Computed values

With r2SCAN+rVV10, we obtain for the Ru(0001)/w-AlN(0001)/Ru(0001) junction in short circuit (film of 16 cation planes, hcp Ru strained in-plane to the film, abrupt interfaces and a single domain) (remark: not checked against measurements) an out-of-plane zero-field polarization of the structure in the film's middle (counted from the layered hexagonal structure) of 135.3 μC/cm², an out-of-plane strain in the film's middle (relative to the bulk at the same in-plane lattice) of 0.0 % and a mean out-of-plane polar cation-anion offset in the bulk of 0.59 Å.
With r2SCAN+rVV10, we obtain for an orthorhombic (Pca2_1) Hf0.5Zr0.5O2(111) ferroelectric capacitor with Ru(0001) electrodes at zero bias (6 cation planes thick, ordered alloy, hcp Ru strained to fit the film, abrupt single-domain model, polarization counted from cubic fluorite, with Ge in place of all the outermost cations at its top interface, polarized away from the top interface) (remark: not checked against measurements) an out-of-plane zero-field polarization of the structure in the film's middle (counted from cubic fluorite) of 24.5 μC/cm², an electric displacement field in the film's middle of 23.1 μC/cm², an out-of-plane strain in the film's middle (relative to the bulk at the same in-plane lattice) of -0.2 % and a mean out-of-plane polar cation-anion offset in the bulk of 0.17 Å.
Calculations on a wurtzite AlN(0001) capacitor with shorted TaC(110) electrodes (sharp-interface monodomain model, 8 cation planes, TaC (NaCl prototype, Fm-3m) strained to the film's in-plane cell) with r2SCAN+rVV10 (remark: not checked against measurements; an electrode reconstructed) yield an out-of-plane zero-field polarization of the structure in the film's middle (counted from the layered hexagonal structure) of 134.9 μC/cm², an electric displacement field in the film's middle of 134.6 μC/cm² and an out-of-plane strain in the film's middle (relative to the bulk at the same in-plane lattice) of 0.0 %.
With r2SCAN+rVV10, we obtain for FE Hf0.5Zr0.5O2(111) (Pca2_1) between (111)-oriented platinum plates with no voltage across them (6 cation planes thick, ordered alloy, fcc Pt strained to fit the film, abrupt single-domain model, polarization counted from cubic fluorite, with Al in place of all the outermost cations and 1/2 O removed for each outermost cation at its top interface, polarized toward the top interface) (remark: not checked against measurements; an electrode reconstructed) an out-of-plane zero-field polarization of the structure in the film's middle (counted from cubic fluorite) of 35.1 μC/cm², an electric displacement field in the film's middle of 36.6 μC/cm² and an out-of-plane strain in the film's middle (relative to the bulk at the same in-plane lattice) of 0.0 %.
With r2SCAN+rVV10, we obtain for a shorted capacitor of wurtzite Al0.67Sc0.33N (0001) between Mo(110) electrodes (8 cation planes thick, ordered alloy with zigzag chains of the rarer cation, bcc Mo strained to fit the film, single domain, with In in place of all the outermost cations at its top interface, polarized away from the top interface) (remark: not checked against measurements; an interface reacted) an out-of-plane zero-field polarization of the structure in the film's middle (counted from the layered hexagonal structure) of 104.7 μC/cm², an electric displacement field in the film's middle of 104.3 μC/cm² and an out-of-plane strain in the film's middle (relative to the bulk at the same in-plane lattice) of -0.1 %.
Calculations on a shorted capacitor of polar (Pca21) Hf0.5Zr0.5O2 (001) between Mo(110) electrodes (8 cation planes thick, ordered alloy, bcc Mo strained to fit the film, abrupt single-domain model, polarization counted from cubic fluorite, with Mg in place of all the outermost cations and 1 O removed for each outermost cation at its top interface, polarized toward the top interface) with r2SCAN+rVV10 (remark: not checked against measurements; the film became distorted at an interface) yield an out-of-plane zero-field polarization of the structure in the film's middle (counted from cubic fluorite) of 60.3 μC/cm², an electric displacement field in the film's middle of 62.0 μC/cm², an out-of-plane strain in the film's middle (relative to the bulk at the same in-plane lattice) of -0.1 % and a mean out-of-plane polar cation-anion offset in the bulk of 0.29 Å.